Computed values

formula  symmetry  case  method  result
(1 1 0)-oriented tetragonal SrO2 surface  I4/mmm  top layer SrO2, then SrO2  r2SCAN meta-GGA  outer atoms move out from slab middle (Sr) -0.05 Å; outer atoms move out from slab middle (O) -0.03 Å
Ca7In3O2  Cmmm  (110) surface, ending in half a plane of Ca over CaO, Ca and In  r2SCAN meta-GGA  outer atoms move out from slab middle (Ca) -0.07 Å
(10-110)-oriented rhombohedral TaHf4C5 surface  R-3m  top layer TaHf4C5, then TaHf4C5  r2SCAN meta-GGA  outer atoms move out from slab middle (Hf) -0.07 Å; outer atoms move out from slab middle (Ta) -0.24 Å
Mg2SeS  P3m1  (11-20) surface, ending in Mg2SeS over Mg2SeS  r2SCAN meta-GGA  outer atoms move out from slab middle (S) -0.06 Å; outer atoms move out from slab middle (Se) 0.27 Å
(0 0 1)-oriented monoclinic Cr2FeSe4 surface  C2/m  top layer Se, then Cr  r2SCAN meta-GGA  outer atoms move out from slab middle (Se) 0.01 Å
(0 0 1)-oriented tetragonal MoTaN surface  P4/nmm  top layer N, then Ta  r2SCAN meta-GGA  outer atoms move out from slab middle (N) 0.01 Å
RbFeP2O7  P21/c  (010) surface, ending in half a plane of O over O, O, O, FePO, P, Rb, O, O, O, O, Rb, P, FePO, O, O, O and 2 O  r2SCAN+U  outer atoms move out from slab middle (O) 0.19 Å
(1 1 0)-oriented monoclinic PdMnSb4 surface  P2/m  top layer 2 Sb, then MnPd  r2SCAN meta-GGA  outer atoms move out from slab middle (Sb) -0.18 Å
(0001)-oriented hexagonal Zr3O surface  P6322  top layer half a layer of O, then 3 Zr  r2SCAN meta-GGA  outer atoms move out from slab middle (O) -0.34 Å
löllingite (FeAs2)  -  (0 1 0) face, top layer As, then Fe  r2SCAN meta-GGA  outer atoms move out from slab middle (As) 0.07 Å
(0 1 0)-oriented orthorhombic Ga2SrTe4 surface  Cccm  top layer half a layer of Sr, then Te  r2SCAN+rVV10  outer atoms move out from slab middle (Sr) -0.64 Å
(0 0 1)-oriented orthorhombic Sn2PdCa surface  Cmcm  top layer Sn, then CaPd  r2SCAN meta-GGA  outer atoms move out from slab middle (Sn) -0.15 Å
(0 1 -1)-oriented triclinic ZrBiO4 surface  P-1  top layer O, then O and O  r2SCAN meta-GGA  outer atoms move out from slab middle (O) -0.69 Å
karelianite (V2O3)  -  (0001) face, top layer V, then 3 O  r2SCAN meta-GGA  outer atoms move out from slab middle (V) -0.52 Å
(0 0 1)-oriented tetragonal GeV4S8 surface  I-4m2  top layer 4 S, then 2 V  r2SCAN meta-GGA  outer atoms move out from slab middle (S) 0.05 Å
U2O2Te  I4/mmm  (103) surface, ending in O over U  r2SCAN meta-GGA  outer atoms move out from slab middle (O) -0.12 Å
Ag2SiTe3  P21/c  (100) surface, ending in AgTe over Ag  r2SCAN+rVV10  outer atoms move out from slab middle (Te) -0.13 Å; outer atoms move out from slab middle (Ag) -1.16 Å
(2 0 -1)-oriented α-Ti4Bi2O11 surface  -  top layer O (out of BiTiO2), then BiTiO (out of BiTiO2) and O  r2SCAN meta-GGA  outer atoms move out from slab middle (O) 0.05 Å
(1 0 0)-oriented η-Co2Mo4C surface  -  top layer half a layer of Mo, then Mo  r2SCAN meta-GGA  outer atoms move out from slab middle (Mo) -0.36 Å
C10H12CdN4O4  P-1  (010) surface, ending in H over C, 2 H and C  r2SCAN+rVV10  outer atoms move out from slab middle (H) 0.08 Å
Ca3Ir2C  C2/c  (131) surface, ending in Ca3IrC over Ir  r2SCAN meta-GGA  outer atoms move out from slab middle (Ir) -0.27 Å; outer atoms move out from slab middle (C) -0.10 Å
Sr2Ti2O5  P4/mmm  (001) surface, ending in half a plane of Sr over 2 O  r2SCAN meta-GGA  outer atoms move out from slab middle (Sr) -0.16 Å
(1 0 0)-oriented cubic BiNiLa surface  F-43m  top layer half a layer of Ni, then LaBi  r2SCAN meta-GGA  outer atoms move out from slab middle (Ni) -0.85 Å
HfZr5C6  C2/m  (131) surface, ending in HfZr5C6 over HfZr5C6  r2SCAN meta-GGA  outer atoms move out from slab middle (C) -0.02 Å; outer atoms move out from slab middle (Zr) -0.08 Å; outer atoms move out from slab middle (Hf) -0.12 Å
(1 0 -1)-oriented double perovskite IrCaSr2O6 surface  -  top layer O, then O  r2SCAN meta-GGA  outer atoms move out from slab middle (O) -0.25 Å
Fe2AlGe  P4/mmm  (111) surface, ending in Fe2AlGe over Fe2AlGe  r2SCAN meta-GGA  outer atoms move out from slab middle (Fe) -0.06 Å; outer atoms move out from slab middle (Al) 0.19 Å; outer atoms move out from slab middle (Ge) 0.28 Å
(0001)-oriented rhombohedral GdNaSe2 surface  R-3m  top layer half a layer of Na, then Se  r2SCAN+rVV10  outer atoms move out from slab middle (Na) -0.43 Å
(0 1 0)-oriented monoclinic As2S3O12 surface  P21/c  top layer O (out of AsO3), then SO (out of SO4), O (out of SO3), AsO2 (out of AsO3), half a layer of As2O2, O (out of AsO3), SO, SO2 (out of SO3), 3 O (out of SO4), SO4, SO3, SO, AsO2 (out of AsO3) and As2O2  r2SCAN+rVV10  outer atoms move out from slab middle (O) -0.09 Å
Nb3Se5Cl7  P21/m  (100) surface, ending in 2 Cl over Se, Nb and Se2Cl  r2SCAN+rVV10  outer atoms move out from slab middle (Cl) 0.04 Å
(0 1 0)-oriented orthorhombic Ti3SiN surface  Cmcm  top layer half a layer of Si, then half a layer of Si and 2 Ti  r2SCAN meta-GGA  outer atoms move out from slab middle (Si) -0.10 Å
cubic SrTiO3  Pm-3m  (100) surface, ending in half a plane of TiO2 over SrO  r2SCAN meta-GGA  outer atoms move out from slab middle (Ti) -0.11 Å
Sc3CoIn2  P4/mmm  (101) surface, ending in Sc over In  r2SCAN meta-GGA  outer atoms move out from slab middle (Sc) -0.12 Å